Simulation summary

1. pristine Co(0001), reaction MoCl5 → MoCl4* + Cl* at a full inhibitor layer of trimethoxy(propyl)silane (bound by Si(nPr)(OMe)3 → SiC6H15O3* + ½ H2; 1.4 per nm²), less one molecule per cell,, 1.47 nm² cell: r²SCAN+rVV10 (remark: an unconfirmed saddle) d_TS(Mo–Cl), reacting atoms 3.01 Å, d_TS(Cl–Co), reacting atoms 3.37 Å
2. bare Cu(100), reaction MoCl5 → MoCl4* + Cl* at a full inhibitor layer of butanethiol (bound by BuSH → C4H9S* + ½ H2; 5.9 per nm²), 1.01 nm² cell: r²SCAN+rVV10 (remark: an unconfirmed saddle) d_TS(Mo–Cl), reacting atoms 2.67 Å, d_TS(Cl–Cu), reacting atoms 2.99 Å
3. pristine W(110), reaction MoCl5 → MoCl4* + Cl* at a full inhibitor layer of phenol (bound by phenol → C6H5O* + ½ H2; 2.7 per nm²), less one molecule per cell,, 1.48 nm² cell: r²SCAN+rVV10 d_TS(Mo–Cl), reacting atoms 2.93 Å, d_TS(Mo–W), reacting atoms 3.21 Å, d_TS(Cl–W), reacting atoms 2.40 Å
4. bare TiN(100), reaction MoO2Cl2 → MoO2Cl* + Cl* at a full inhibitor layer of isopropanol (bound by iPrOH → C3H7O* + ½ H2; 5.0 per nm²), 1.78 nm² cell: r²SCAN+rVV10 d_TS(Mo–Cl), reacting atoms 3.84 Å, d_TS(Mo–Ti), reacting atoms 3.67 Å, d_TS(Cl–Ti), reacting atoms 2.32 Å
5. pristine Mo(110), reaction MoO2Cl2 → MoO2Cl* + Cl* at a full inhibitor layer of phenylphosphonic acid (bound by PhPO3H2 → PC6H6O3* + ½ H2; 2.0 per nm²), 1.54 nm² cell: r²SCAN+rVV10 (remark: an unconfirmed saddle; other bonds change too) shorter forming-or-breaking Mo-Cl distance at the TS 2.55 Å, longer of the two reacting Mo-Cl distances at the TS 2.99 Å, reacting Mo···Mo separation at the saddle point 2.76 Å
6. pristine Ru(10-10), reaction MoCl5 → MoCl4* + Cl* at a full inhibitor layer of (dimethylamino)trimethylsilane (bound by SiMe3(NMe2) → SiC5H14N* + ½ H2; 2.2 per nm²), 0.92 nm² cell: r²SCAN+rVV10 (remark: r2SCAN+rVV10's magnetism here may be an artefact) d_TS(Mo–Cl), reacting atoms 3.31 Å, d_TS(Mo–Ru), reacting atoms 2.65 Å, d_TS(Cl–Ru), reacting atoms 2.45 Å